At the SevenNet-l3i5 (machine-learned potential) level, trigonal NbCrC (space group P3m1) shows a frequency of the lowest Γ-point optical mode (negative values denote imaginary frequencies) of 155.8 1/cm.
At the DFT (PBE) level, orthorhombic Ta2NbSi6 (space group C222) ((001) in-plane biaxial strain of +2%) shows a V/N of 15.2 A^3/atom.
According to MACE-MPA-0 (machine-learned potential), monoclinic RuPdNi2Ge4 (space group Pm) has a V/N of 14.9 A^3/atom.
According to DFT (PBE), cubic TiC (space group Fm-3m) (at the lattice parameters of VC) has an average nearest-neighbour interatomic distance of 2.079 Å and a ⟨d⟩ from the Ti site to its 6 NNs of 2.079 Å.
At the DFT (PBEsol) level, orthorhombic Ti3Nb2N5 (space group Immm) ((001) in-plane biaxial strain of -1%) shows a V/N of 9.7 A^3/atom.
According to TPSS, GdB3O6 (space group C2/c) has a calculated VBM–CBM gap of 3.55 eV.
According to DFT (PBE), hexagonal TiCuSn (space group P6_3mc) (under +4.5% shear between [1-100] and [11-20]) has a calculated VBM–CBM gap of 0.00 eV.
According to PET-MAD-S 1.6 (machine-learned potential), cubic ordered Ba0.25Sr0.75F2 (space group Pm-3m) has a formation energy per atom of -4.25 eV/atom.
According to HSE06@PBE, rhombohedral LiNbS3 (space group R3c) has a calculated VBM–CBM gap of 1.52 eV.
At the DFT (PBEsol) level, cubic ordered PbSe0.75S0.25 (space group Pm-3m) shows a calculated minimum direct band gap of 0.242 eV.
At the DFT (PBE) level, an ultrathin sheet of AuGaBr4 (remark: doubtful) shows a harmonic average of the effective mass of holes over crystal directions of 1.971 mₑ.
At the SCAN level, tetragonal Li2BaTa2O7 (space group I4/mmm) (+0.75% uniaxial strain parallel to [110]) shows a harmonic average of the effective mass of holes over crystal directions of 1.456 mₑ.
At the DFT (PBEsol) level, orthorhombic Ga4As3Bi (space group Pmm2) shows a frequency of the lowest Γ-point optical mode (negative values denote imaginary frequencies) of 36.66 1/cm.
At the r²SCAN+D4 level, cubic Li5BiO (space group F-43m) (8 GPa) shows a harmonic average of the effective mass of holes over crystal directions of 0.255 mₑ.
At the SevenNet-0 (machine-learned potential) level, K3TaNb2O9 (space group Cm) shows a Voigt–Reuss–Hill shear modulus of 26.75 GPa, a modulus of elasticity (Hill average) of 74.65 GPa, a Poisson's ratio (Voigt–Reuss–Hill average) of 0.395, a polycrystalline P-wave velocity of 5.471 km s⁻¹, a speed of sound (shear waves, polycrystal) of 2.277 km s⁻¹ and an elastic-constant Debye temperature TD of 322.3 K.
At the MS2 level, LiFeS2 (space group C2/m) shows a largest on-site spin moment of 0.897 Bohr magnetons.